Relaxed structures from a DFT study of Na on Zn's site next to a vacancy of S in ZnS (F-43m)

They can include metastable forms and reference structures, such as a clean host or a free molecule. Learned potentials proposed many of the starting structures, and made any amorphous part.

A periodic cell (NaS127Zn127, charge +1), relaxed in HSE06:
255
Lattice="-10.8506 10.8506 10.8506 10.8506 -10.8506 10.8506 10.8506 10.8506 -10.8506" pbc="T T T"
Na 10.615 10.616 -10.616
Zn 11.235 7.764 -7.765
Zn 7.765 11.235 -7.766
S 9.472 6.761 -6.761
S 6.76 9.473 -6.761
Zn 5.417 5.417 -5.418
Zn 10.856 5.374 -5.375
Zn 8.147 8.148 -5.369
Zn 10.844 10.844 -5.383
Zn 5.374 10.856 -5.375
S 4.067 4.068 -4.068
S 9.48 4.054 -4.055
S 14.911 4.075 -4.075
S 6.78 6.78 -4.069
S 12.204 6.786 -4.074
S 4.054 9.48 -4.055
S 6.786 12.205 -4.074
S 4.075 14.911 -4.075
S 9.496 9.496 -4.047
Zn 5.411 2.703 -2.704
Zn 10.849 2.701 -2.701
Zn 16.277 2.724 -2.724
Zn 2.703 5.411 -2.704
Zn 8.13 5.421 -2.697
Zn 13.565 5.425 -2.709
Zn 5.42 8.13 -2.697
Zn 10.86 8.13 -2.69
Zn 2.7 10.849 -2.701
Zn 8.13 10.86 -2.69
Zn 5.424 13.565 -2.709
Zn 2.723 16.277 -2.724
S 4.057 1.353 -1.353
S 9.488 1.353 -1.354
S 14.922 1.36 -1.361
S 20.263 1.401 -1.401
S 1.353 4.057 -1.353
S 6.775 4.066 -1.356
S 12.203 4.071 -1.36
S 4.066 6.776 -1.356
S 9.492 6.78 -1.355
S 1.353 9.489 -1.354
S 6.78 9.492 -1.355
S 4.071 12.203 -1.36
S 1.36 14.922 -1.361
S 1.4 20.263 -1.401
Zn 5.422 0.007 -0.007
Zn 10.842 -0.001 0.001
Zn 16.233 -0.007 0.006
Zn 2.697 2.698 0.026
Zn 8.131 2.711 0.001
Zn 13.554 2.714 -0.007
Zn 0.007 5.422 -0.008
Zn 5.424 5.425 0.004
Zn 10.848 5.423 0.005
Zn 2.711 8.131 0.001
Zn 8.139 8.139 0.006
Zn -0.002 10.842 0.001
Zn 5.423 10.848 0.005
Zn 10.849 10.85 0.008
Zn 2.714 13.555 -0.007
Zn -0.007 16.233 0.006
S 12.205 1.357 1.35
S 17.614 1.387 1.327
S 14.902 4.086 1.342
S 1.356 12.205 1.35
S 4.086 14.903 1.342
S 1.387 17.614 1.327
S 4.078 -1.36 1.36
S 9.492 -1.356 1.356
S 14.897 -1.354 1.354
S 1.4 1.401 1.438
S 6.778 1.357 1.357
S -1.36 4.079 1.36
S 4.077 4.077 1.359
S 9.491 4.067 1.353
S 1.357 6.779 1.357
S 6.783 6.784 1.353
S 12.201 6.786 1.355
S -1.357 9.493 1.356
S 4.067 9.491 1.353
S 9.494 9.495 1.358
S 6.786 12.201 1.355
S -1.355 14.897 1.354
Zn 5.436 -2.71 2.709
Zn 10.844 -2.711 2.711
Zn 16.219 -2.703 2.703
Zn 8.133 0 2.708
Zn 13.54 0.009 2.721
Zn 2.773 0.064 2.693
Zn 5.429 2.724 2.711
Zn 10.843 2.709 2.704
Zn 0.063 2.773 2.693
Zn 16.232 2.763 2.709
Zn -2.71 5.437 2.709
Zn 2.723 5.429 2.711
Zn 8.136 5.427 2.707
Zn 13.552 5.437 2.714
Zn 0 8.134 2.708
Zn 5.426 8.137 2.707
Zn 10.851 8.143 2.716
Zn -2.712 10.844 2.711
Zn 2.708 10.843 2.704
Zn 8.142 10.851 2.716
Zn 0.009 13.54 2.72
Zn 5.437 13.553 2.714
Zn -2.703 16.22 2.703
Zn 2.762 16.232 2.709
S 4.066 -4.067 4.066
S 9.496 -4.067 4.067
S 14.919 -4.07 4.07
S 6.786 -1.358 4.071
S 12.204 -1.358 4.07
S 1.387 -1.327 4.087
S -1.327 1.387 4.087
S 4.104 1.367 4.102
S 9.495 1.35 4.064
S 14.924 1.354 4.064
S -4.067 4.066 4.066
S 1.366 4.105 4.102
S 6.787 4.074 4.072
S 12.21 4.056 4.054
S -1.358 6.787 4.071
S 4.073 6.788 4.072
S 9.492 6.779 4.064
S -4.067 9.497 4.067
S 1.35 9.496 4.064
S 6.779 9.493 4.064
S -1.359 12.205 4.07
S 4.055 12.21 4.054
S -4.071 14.919 4.07
S 1.354 14.924 4.064
Zn 5.431 -5.426 5.426
Zn 10.846 -5.426 5.426
Zn 8.142 -2.714 5.424
Zn 13.547 -2.72 5.429
Zn 5.453 0.003 5.436
Zn 10.845 -0.002 5.427
Zn 2.723 2.724 5.424
Zn 8.136 2.702 5.413
Zn 13.559 2.715 5.426
Zn -5.427 5.431 5.426
Zn 5.424 5.424 5.419
Zn 10.853 5.414 5.397
Zn 0.002 5.453 5.437
Zn -2.714 8.143 5.424
Zn 2.702 8.136 5.413
Zn 8.141 8.141 5.413
Zn -5.426 10.846 5.426
Zn -0.003 10.845 5.427
Zn 5.413 10.853 5.397
Zn -2.721 13.548 5.429
Zn 2.715 13.559 5.426
Zn 2.763 -2.71 5.469
Zn -2.71 2.763 5.468
S 12.217 6.748 6.746
S 6.748 12.218 6.746
S 9.491 -6.773 6.773
S 6.778 -4.063 6.777
S 12.206 -4.075 6.784
S 9.497 -1.36 6.783
S 4.086 -1.343 6.798
S 1.36 1.36 6.779
S 6.796 1.36 6.795
S 12.21 1.352 6.779
S -1.343 4.086 6.799
S 4.075 4.075 6.79
S 9.507 4.052 6.764
S -4.063 6.778 6.777
S 1.359 6.796 6.795
S 6.784 6.784 6.784
S -6.774 9.491 6.773
S -1.36 9.497 6.783
S 4.051 9.508 6.764
S 9.49 9.491 6.772
S -4.076 12.206 6.784
S 1.352 12.211 6.779
Zn 8.139 -5.422 8.127
Zn 5.437 -2.714 8.148
Zn 10.849 -2.72 8.139
Zn 2.714 0.006 8.146
Zn 8.146 -0.008 8.142
Zn 0.006 2.714 8.146
Zn 5.424 2.708 8.135
Zn 10.857 2.704 8.136
Zn -2.715 5.437 8.148
Zn 2.708 5.425 8.135
Zn 8.141 5.382 8.087
Zn -5.422 8.14 8.127
Zn -0.008 8.146 8.142
Zn 5.381 8.141 8.087
Zn 10.914 8.157 8.077
Zn -2.72 10.85 8.139
Zn 2.704 10.857 8.136
Zn 8.157 10.914 8.077
Zn 10.824 -8.153 8.153
Zn -8.153 10.825 8.153
S 6.748 -6.746 9.483
S 4.055 -4.054 9.491
S 9.492 -4.072 9.493
S 1.356 -1.35 9.496
S 6.786 -1.355 9.5
S -1.351 1.357 9.496
S 4.071 1.36 9.498
S 9.5 1.355 9.494
S -4.055 4.056 9.491
S 1.359 4.071 9.498
S 6.785 4.074 9.496
S -6.747 6.748 9.483
S -1.355 6.786 9.5
S 4.073 6.786 9.496
S 9.523 6.763 9.463
S -4.072 9.493 9.493
S 1.354 9.501 9.494
S 6.763 9.524 9.463
Zn 7.764 7.764 10.466
Zn 8.157 -8.077 10.786
Zn 5.413 -5.397 10.848
Zn 8.129 2.689 10.841
Zn -5.398 5.414 10.848
Zn 5.374 5.374 10.845
Zn 2.689 8.13 10.841
Zn -8.077 8.158 10.786
Zn 2.708 -2.705 10.858
Zn 8.142 -2.717 10.85
Zn 5.423 -0.005 10.853
Zn -2.705 2.709 10.858
Zn 2.7 2.701 10.852
Zn -0.006 5.423 10.853
Zn -2.717 8.143 10.85
S 6.779 -4.064 12.208
S 4.067 -1.354 12.21
S 1.353 1.353 12.212
S 6.779 1.354 12.209
S -1.354 4.067 12.21
S 4.054 4.054 12.221
S -4.064 6.779 12.208
S 1.354 6.78 12.209
S 6.76 6.761 12.229
Zn 5.426 -2.708 13.564
Zn 2.711 -0.001 13.57
Zn -0.001 2.711 13.57
Zn 5.421 2.697 13.571
Zn -2.708 5.427 13.564
Zn 2.696 5.421 13.571
S 4.073 -4.072 14.913
S 1.357 -1.358 14.922
S -1.358 1.357 14.922
S 4.066 1.356 14.926
S -4.073 4.074 14.913
S 1.355 4.066 14.926
Zn 2.723 -2.711 16.272
Zn 0.007 0.007 16.279
Zn -2.712 2.724 16.272
Zn 2.703 2.703 16.29
S 1.352 1.353 17.644

A periodic cell (NaS127Zn127, charge -1), relaxed in r2SCAN:
255
Lattice="-10.7804 10.7804 10.7804 10.7804 -10.7804 10.7804 10.7804 10.7804 -10.7804" pbc="T T T"
Zn 10.775 10.774 -10.773
Zn 8.092 10.774 -8.09
S 6.749 9.418 -6.746
S 12.116 9.411 -6.749
S 6.725 14.829 -6.726
Zn 8.11 8.005 -5.466
Zn 5.399 10.768 -5.397
Zn 10.78 10.763 -5.396
S 6.752 6.722 -4.064
S 9.423 9.395 -4.08
S 6.742 12.126 -4.053
S 14.841 4.046 -4.024
S 12.123 6.758 -4.03
S 4.005 14.832 -4.006
Zn 5.38 2.695 -2.692
Zn 16.177 2.698 -2.688
Zn 8.096 5.379 -2.704
Zn 13.477 5.399 -2.703
Zn 5.402 8.073 -2.715
Zn 10.78 8.095 -2.692
Zn 2.696 10.778 -2.691
Zn 8.088 10.757 -2.722
Zn 5.393 13.476 -2.704
Zn 2.62 16.145 -2.617
S 1.358 4.049 -1.36
S 12.128 4.046 -1.352
S 4.048 6.737 -1.358
S 6.739 9.427 -1.359
S 4.054 12.133 -1.367
S 9.426 12.116 -1.36
S 4.031 1.345 -1.342
S 14.822 1.349 -1.344
S 6.735 4.043 -1.347
S 9.432 6.74 -1.347
S 4.021 17.503 -1.332
S 1.339 20.199 -1.335
S 1.24 14.843 -1.236
Zn 10.776 0.004 -0.006
Zn 16.165 0.006 0.005
Zn 2.689 2.697 0.002
Zn 8.079 2.689 -0.005
Zn 13.472 2.699 -0.005
Zn 0.006 5.395 -0.005
Zn 5.389 5.392 -0.003
Zn 10.787 5.396 -0.004
Zn 2.696 8.095 -0.008
Zn 8.084 8.085 -0.003
Zn 0.026 10.803 0.005
Zn 5.382 10.779 -0.008
Zn 2.676 13.447 0.006
Zn 8.08 13.469 -0.005
Zn 5.381 16.159 0.012
Zn 2.618 18.785 0.026
S 9.432 -1.346 1.347
S 6.724 1.336 1.342
S 12.131 1.344 1.347
S 4.04 4.044 1.348
S 9.437 4.039 1.343
S 14.821 4.043 1.347
S 1.347 6.744 1.344
S 6.744 6.731 1.347
S 12.139 6.751 1.342
S 4.06 9.415 1.344
S 9.432 9.435 1.348
S 1.403 12.072 1.305
S 6.732 12.128 1.344
S 4.033 14.825 1.346
S 1.238 17.404 1.327
S 14.83 -1.356 1.355
S 1.346 1.346 1.351
S 17.519 1.35 1.354
S -1.344 4.048 1.352
Na -0.277 13.757 2.419
Zn 5.393 -2.686 2.696
Zn 10.778 -2.692 2.701
Zn 2.688 -0.017 2.695
Zn 8.086 0.006 2.694
Zn 13.478 -0.003 2.699
Zn 0.002 2.697 2.698
Zn 5.386 2.69 2.693
Zn 10.783 2.692 2.694
Zn 16.167 2.697 2.701
Zn -2.701 5.395 2.702
Zn 2.69 5.397 2.691
Zn 8.091 5.384 2.694
Zn 13.47 5.389 2.694
Zn -0.003 8.107 2.693
Zn 5.396 8.079 2.693
Zn 10.785 8.089 2.693
Zn -2.691 10.803 2.721
Zn 2.689 10.786 2.677
Zn 8.079 10.784 2.692
Zn 5.37 13.478 2.693
Zn 2.676 16.165 2.723
Zn -0.006 18.816 2.69
S -3.931 14.843 3.936
S -1.369 17.404 3.934
S 4.054 -4.023 4.038
S 6.742 -1.336 4.045
S -1.345 1.346 4.042
S 4.04 1.339 4.043
S 9.435 1.349 4.044
S 1.351 4.044 4.047
S 6.738 4.037 4.04
S 12.127 4.04 4.044
S -1.352 6.744 4.043
S 4.042 6.735 4.041
S 9.438 6.737 4.04
S 14.812 6.734 4.045
S 1.351 9.431 4.047
S 6.74 9.433 4.042
S 4.044 12.124 4.047
S 9.432 12.125 4.047
S 9.426 -4.03 4.055
S 12.127 -1.346 4.052
S 14.821 1.348 4.052
S -1.392 12.072 4.099
S 1.405 14.868 4.101
Zn -5.313 16.145 5.316
Zn 5.382 -5.382 5.393
Zn 2.697 -2.699 5.393
Zn 8.088 -2.668 5.415
Zn 13.487 -2.705 5.384
Zn 5.4 0.007 5.403
Zn 10.78 0.006 5.407
Zn -2.694 2.697 5.385
Zn 2.698 2.691 5.394
Zn 8.091 2.7 5.397
Zn 13.469 2.695 5.407
Zn -0.005 5.397 5.386
Zn 5.384 5.385 5.384
Zn 10.775 5.384 5.397
Zn 16.144 5.387 5.414
Zn -2.704 8.095 5.392
Zn 2.689 8.09 5.385
Zn 8.09 8.091 5.384
Zn 13.468 8.076 5.403
Zn -5.387 10.778 5.392
Zn -0.018 10.786 5.385
Zn 5.385 10.786 5.385
Zn -2.69 13.447 5.372
Zn 2.69 13.493 5.386
Zn 8.079 13.479 5.387
Zn 0.027 16.165 5.372
S 9.432 -6.737 6.737
S 6.739 -4.031 6.745
S 12.13 -4.047 6.728
S 14.827 -1.352 6.731
S 4.047 -1.34 6.743
S 1.347 1.339 6.736
S -1.348 4.044 6.736
S 4.05 4.036 6.746
S 9.431 4.044 6.747
S -4.054 6.737 6.744
S 1.346 6.735 6.737
S 6.725 6.75 6.719
S 4.038 9.437 6.734
S 9.439 9.425 6.746
S 1.351 12.124 6.74
S 6.74 12.129 6.738
S -6.702 14.832 6.701
S -1.35 14.825 6.729
S 9.423 -1.309 6.776
S 6.75 1.356 6.752
S 12.116 1.359 6.759
S 12.119 6.726 6.752
S -1.352 9.415 6.756
S -4.063 12.133 6.75
Zn 10.785 -8.083 8.082
Zn 8.084 -5.387 8.086
Zn 13.498 -5.393 8.06
Zn 5.403 -2.674 8.099
Zn 10.78 -2.697 8.077
Zn 2.707 0.008 8.096
Zn -0.003 2.69 8.082
Zn 5.411 2.7 8.107
Zn 10.775 2.699 8.134
Zn -2.699 5.392 8.085
Zn 2.688 5.385 8.08
Zn 8.064 5.41 8.066
Zn -5.411 8.073 8.098
Zn -0.003 8.079 8.092
Zn 5.382 8.093 8.078
Zn 10.776 8.064 8.107
Zn -8.093 10.768 8.095
Zn -2.704 10.778 8.078
Zn 2.689 10.786 8.081
Zn 8.09 10.787 8.08
Zn -0.003 13.478 8.066
Zn 8.111 0.078 8.167
S 9.438 -9.43 9.434
S 6.745 -6.737 9.441
S 4.049 -4.031 9.435
S 9.432 -4.042 9.431
S 12.122 -1.358 9.414
S 1.349 -1.336 9.438
S 6.753 -1.325 9.449
S 4.056 1.356 9.445
S -4.043 4.043 9.431
S 1.344 4.037 9.434
S 6.745 4.076 9.441
S -1.349 6.731 9.44
S 9.399 6.73 9.441
S 4.023 6.75 9.421
S -4.055 9.427 9.435
S 1.346 9.434 9.436
S 6.725 9.451 9.421
S -1.352 12.128 9.428
S 9.409 1.459 9.548
Zn 8.091 -8.084 10.787
Zn 5.39 -5.387 10.78
Zn 2.719 -2.668 10.784
Zn 8.097 -2.685 10.793
Zn -0.002 0.006 10.782
Zn 5.47 0.078 10.807
Zn 2.701 2.7 10.787
Zn -0.002 5.384 10.787
Zn 5.37 5.41 10.76
Zn -2.699 8.085 10.78
Zn 2.688 8.091 10.786
Zn 8.065 8.105 10.761
Zn -5.418 10.757 10.784
Zn 8.266 3.1 10.962
Zn 10.387 5.212 10.953
S 6.735 -4.042 12.128
S 4.08 -1.309 12.119
S 9.431 -1.337 12.127
S 1.348 1.349 12.131
S 6.852 1.459 12.105
S -1.353 4.039 12.132
S 4.051 4.044 12.127
S -4.043 6.74 12.128
S 1.344 6.737 12.134
S 6.745 6.73 12.094
S -6.776 9.395 12.119
S 9.431 9.424 12.127
Zn 8.257 5.213 13.084
Zn 5.381 -2.697 13.476
Zn 2.711 0.006 13.476
Zn -0.002 2.692 13.479
Zn 5.438 2.699 13.471
Zn -2.7 5.396 13.483
Zn 2.701 5.384 13.471
Zn 5.411 8.064 13.472
S 6.718 -1.358 14.818
S 1.356 -1.346 14.823
S 4.063 1.359 14.812
S -4.048 4.046 14.824
S 1.348 4.04 14.822
S 4.056 6.726 14.815
Zn 0.003 -0.003 16.174
Zn 2.711 2.695 16.165
Zn -0.002 5.389 16.166
S 4.035 -1.352 17.523
S 1.356 1.348 17.517

A periodic cell (NaS127Zn127, charge -1), relaxed in HSE06:
255
Lattice="-10.8506 10.8506 10.8506 10.8506 -10.8506 10.8506 10.8506 10.8506 -10.8506" pbc="T T T"
Na 10.589 10.59 -10.589
Zn 10.487 8.299 -8.3
Zn 8.299 10.487 -8.3
S 12.106 9.475 -6.887
S 9.475 12.106 -6.887
S 9.46 6.787 -6.787
S 14.898 6.796 -6.796
S 6.787 9.461 -6.787
S 6.796 14.898 -6.796
Zn 13.492 8.162 -5.499
Zn 10.845 10.845 -5.472
Zn 8.162 13.492 -5.499
Zn 5.417 5.417 -5.417
Zn 10.845 5.444 -5.445
Zn 16.255 5.438 -5.438
Zn 8.118 8.119 -5.407
Zn 5.444 10.845 -5.445
Zn 5.438 16.255 -5.438
S 4.064 4.065 -4.065
S 9.499 4.075 -4.075
S 14.911 4.074 -4.074
S 6.769 6.769 -4.051
S 12.198 6.793 -4.082
S 4.075 9.5 -4.075
S 9.492 9.492 -4.078
S 6.792 12.198 -4.082
S 4.074 14.912 -4.074
Zn 5.419 2.706 -2.706
Zn 10.854 2.715 -2.715
Zn 16.278 2.715 -2.715
Zn 2.705 5.419 -2.706
Zn 8.141 5.419 -2.706
Zn 13.556 5.434 -2.724
Zn 5.419 8.141 -2.706
Zn 10.845 8.144 -2.719
Zn 8.144 10.845 -2.719
Zn 2.715 10.854 -2.715
Zn 5.434 13.556 -2.724
Zn 2.715 16.278 -2.715
S 4.069 1.359 -1.359
S 9.493 1.359 -1.359
S 1.359 4.069 -1.359
S 6.783 4.068 -1.355
S 12.215 4.067 -1.356
S 17.61 4.083 -1.353
S 4.068 6.783 -1.355
S 9.499 6.782 -1.354
S 14.908 6.786 -1.359
S 1.359 9.493 -1.359
S 6.782 9.499 -1.354
S 4.067 12.215 -1.356
S 6.786 14.908 -1.359
S 4.082 17.611 -1.353
S 14.939 1.346 -1.346
S 1.346 14.939 -1.346
Zn 5.405 -0.003 0.002
Zn 10.849 0.002 -0.002
Zn 16.322 -0.005 0.005
Zn 2.706 2.706 0.021
Zn 8.132 2.709 0.004
Zn 13.579 2.707 0
Zn 18.992 2.696 -0.029
Zn -0.003 5.405 0.003
Zn 5.431 5.431 0.003
Zn 10.855 5.422 0.002
Zn 16.266 5.428 0
Zn 2.709 8.132 0.004
Zn 8.143 8.143 0.002
Zn 13.557 8.139 0.001
Zn 0.002 10.849 -0.002
Zn 5.422 10.855 0.002
Zn 2.706 13.579 0
Zn 8.139 13.557 0.001
Zn -0.005 16.323 0.005
Zn 5.428 16.266 0
Zn 2.695 18.992 -0.029
S 4.06 -1.358 1.358
S 9.489 -1.353 1.353
S 14.928 -1.358 1.358
S 17.737 1.256 1.375
S 1.416 1.416 1.409
S 6.776 1.356 1.36
S 12.208 1.354 1.354
S 14.953 4.034 1.365
S -1.358 4.06 1.358
S 4.087 4.087 1.361
S 9.493 4.067 1.357
S 1.356 6.776 1.36
S 6.788 6.789 1.357
S 12.217 6.77 1.362
S -1.353 9.489 1.353
S 4.067 9.493 1.357
S 9.498 9.498 1.361
S 1.354 12.208 1.354
S 6.77 12.217 1.362
S -1.359 14.928 1.358
S 4.034 14.953 1.365
S 1.256 17.737 1.375
Zn 5.415 -2.701 2.701
Zn 10.848 -2.707 2.707
Zn 16.257 -2.732 2.732
Zn 2.695 0.029 2.709
Zn 8.132 0.006 2.717
Zn 13.569 -0.006 2.707
Zn 16.349 2.641 2.688
Zn 0.029 2.695 2.709
Zn 5.418 2.715 2.721
Zn 10.849 2.707 2.711
Zn -2.701 5.415 2.701
Zn 2.715 5.418 2.721
Zn 8.137 5.426 2.716
Zn 13.584 5.401 2.71
Zn 0.005 8.132 2.717
Zn 5.426 8.137 2.716
Zn 10.856 8.133 2.718
Zn -2.708 10.849 2.707
Zn 2.707 10.849 2.711
Zn 8.133 10.856 2.718
Zn -0.006 13.569 2.706
Zn 5.4 13.584 2.71
Zn -2.732 16.258 2.732
Zn 2.641 16.349 2.689
S 9.493 -4.062 4.062
S 14.901 -4.081 4.081
S 6.781 -1.357 4.071
S 12.204 -1.352 4.068
S 14.933 1.347 4.058
S 4.082 1.353 4.09
S 9.488 1.366 4.08
S 1.353 4.082 4.09
S 6.784 4.075 4.081
S 12.209 4.058 4.064
S -1.357 6.781 4.071
S 4.075 6.784 4.081
S 9.494 6.78 4.069
S 14.926 6.77 4.067
S -4.062 9.493 4.062
S 1.366 9.488 4.08
S 6.779 9.494 4.069
S 12.207 9.491 4.074
S -1.352 12.204 4.068
S 4.057 12.209 4.064
S 9.49 12.207 4.074
S -4.082 14.901 4.081
S 1.347 14.933 4.058
S 6.77 14.926 4.066
Zn 10.847 -5.42 5.42
Zn 8.134 -2.713 5.425
Zn 13.557 -2.709 5.431
Zn 5.428 0 5.435
Zn 10.848 0.005 5.429
Zn 2.715 2.715 5.423
Zn 8.141 2.734 5.45
Zn 13.575 2.705 5.416
Zn 0 5.428 5.435
Zn 5.438 5.438 5.446
Zn 10.85 5.416 5.423
Zn -2.714 8.134 5.425
Zn 2.734 8.141 5.45
Zn 8.149 8.149 5.436
Zn 13.566 8.129 5.433
Zn -5.42 10.847 5.42
Zn 0.005 10.848 5.429
Zn 10.848 10.848 5.446
Zn 5.416 10.85 5.423
Zn -2.709 13.557 5.431
Zn 2.705 13.575 5.416
Zn 8.129 13.566 5.433
S 4.034 -1.365 6.748
S -1.365 4.034 6.748
S 9.489 -6.764 6.763
S 6.77 -4.067 6.775
S 12.205 -4.067 6.782
S 9.494 -1.357 6.783
S 1.346 1.346 6.762
S 6.786 1.359 6.793
S 12.206 1.364 6.783
S 4.073 4.074 6.79
S 9.485 4.102 6.816
S -4.067 6.77 6.775
S 1.358 6.786 6.793
S 6.796 6.796 6.803
S 12.203 6.76 6.768
S -6.764 9.49 6.763
S -1.357 9.494 6.783
S 4.102 9.485 6.816
S 9.492 9.492 6.791
S -4.067 12.205 6.783
S 1.364 12.206 6.783
S 6.76 12.204 6.768
Zn 10.829 -8.145 8.145
Zn 8.129 -5.433 8.135
Zn 5.4 -2.71 8.117
Zn 10.846 -2.719 8.142
Zn 2.706 0 8.122
Zn 8.139 -0.002 8.144
Zn 0 2.706 8.122
Zn 5.434 2.724 8.145
Zn 10.85 2.728 8.144
Zn -2.71 5.401 8.117
Zn 2.724 5.434 8.145
Zn -5.433 8.129 8.135
Zn -0.002 8.139 8.144
Zn -8.145 10.829 8.145
Zn -2.719 10.847 8.142
Zn 2.728 10.85 8.144
Zn 8.162 5.499 8.209
Zn 10.879 8.141 8.155
Zn 5.499 8.162 8.209
Zn 8.141 10.879 8.155
S 9.441 -9.435 9.435
S -9.435 9.442 9.435
S 9.491 -4.074 9.494
S 1.354 -1.354 9.493
S 6.77 -1.362 9.484
S -1.354 1.354 9.493
S 4.067 1.356 9.486
S 9.496 1.358 9.496
S 1.356 4.067 9.486
S 6.793 4.082 9.503
S -1.362 6.77 9.484
S 4.082 6.793 9.503
S -4.074 9.491 9.494
S 1.357 9.496 9.496
S 9.475 6.887 9.595
S 6.886 9.475 9.595
Zn 8.133 -2.718 10.845
Zn 5.422 -0.002 10.846
Zn 2.715 2.715 10.847
Zn -0.003 5.422 10.846
Zn -2.718 8.133 10.845
Zn 0.002 0.002 10.852
Zn 8.144 2.719 10.856
Zn 5.444 5.445 10.856
Zn 2.719 8.144 10.856
Zn 8.3 8.3 11.215
S 6.779 -4.069 12.207
S 4.067 -1.357 12.208
S 1.359 1.359 12.208
S 6.782 1.354 12.202
S -1.357 4.067 12.208
S 4.075 4.075 12.201
S -4.07 6.78 12.207
S 1.353 6.782 12.202
S 6.787 6.787 12.241
Zn 5.426 -2.716 13.564
Zn 2.709 -0.004 13.569
Zn -0.004 2.709 13.569
Zn 5.419 2.706 13.56
Zn -2.717 5.426 13.564
Zn 2.706 5.419 13.56
S 4.068 1.354 14.918
S 1.354 4.068 14.918
Zn 2.705 2.706 16.282
S 1.359 1.359 17.632
